Computed values

a-Al2O3 with an OH site density of 7.2 sites/nm², reaction O-H* + Ru(tmm)(CO)3 → O-Ru(CO)3(tmm·H)* (Ru(tmm)(CO)3 = tricarbonyl(trimethylenemethane)ruthenium) at a full inhibitor layer of ethanol (bound by EtOH + OH* → C2H5O* + H2O; 5.4 per nm²), 1.11 nm² cell, gas at 10 Pa by transition-state theory on optB88-vdW//r2SCAN+rVV10 (remark: not checked against measurements; from a constrained structure, not a true saddle; one patch of a glass that a learned potential made; the final products' energy is unknown; the slab has a lower form; with estimated vibrations) => log10 of the net rate per site in s⁻¹, ignoring competing reactions (150 °C) -48.3, log10 of the net rate per site in s⁻¹, ignoring competing reactions (250 °C) -39.4, log10 of the net rate per site in s⁻¹, ignoring competing reactions (350 °C) -33.4
hydroxylated α-cristobalite SiO2(101) (4.9 single silanols/nm²), reaction O-H* + MoO2Cl2 → O-MoO2Cl* + HCl at a full inhibitor layer of (dimethylamino)trimethylsilane (bound by SiMe3(NMe2) + H* → SiC3H9* + C2H7N; 2.5 per nm²), less one molecule per cell,, 1.63 nm² cell, gas at 10 Pa by transition-state theory on r2SCAN+rVV10 (remark: not checked against measurements; with estimated vibrations) => log10 of the net rate per site in s⁻¹, ignoring competing reactions (250 °C) -1.4, log10 of the net rate per site in s⁻¹, ignoring competing reactions (400 °C) -1.3, log10 of the net rate per site in s⁻¹, ignoring competing reactions (550 °C) -1.2
a-Si3N4 with 4.3 NH2/nm² and 4.3 NH/nm², reaction Mo(CO)6 → Mo(CO)5* + CO, 1.16 nm² cell, gas at 10 Pa by transition-state theory on optB88-vdW//r2SCAN+rVV10 (remark: r2SCAN+rVV10 missed its lab check on sticking probabilities; its edge-sharing tetrahedra may be unusually reactive; one patch of a glass that a learned potential made; the slab has a lower form) => log10 of the net rate per site in s⁻¹, ignoring competing reactions (150 °C) -6.2, log10 of the net rate per site in s⁻¹, ignoring competing reactions (250 °C) -5.1, log10 of the net rate per site in s⁻¹, ignoring competing reactions (350 °C) -4.3, log10 of the net rate per site in s⁻¹, ignoring competing reactions (450 °C) -3.7
amorphous HfO2 with 6.7 OH per nm², reaction O-H* + HfCp(NMe2)3 → O-Hf(C5H5)(NMe2)2* + HNMe2 (HfCp(NMe2)3 = (cyclopentadienyl)tris(dimethylamido)hafnium) at a full inhibitor layer of trichloro(propyl)silane (bound by Si(nPr)Cl3 + H* → SiC3H7Cl2* + HCl; 2.5 per nm²), 1.19 nm² cell, gas at 10 Pa by transition-state theory on optB88-vdW//r2SCAN+rVV10 (remark: not checked against measurements; a higher saddle may lie on the way; a spectator ligand has slipped on or left its metal; an unconfirmed saddle; one patch of a glass that a learned potential made; with estimated vibrations) => log10 of the net rate per site in s⁻¹, ignoring competing reactions (150 °C) -26.6, log10 of the net rate per site in s⁻¹, ignoring competing reactions (250 °C) -22.9, log10 of the net rate per site in s⁻¹, ignoring competing reactions (350 °C) -20.4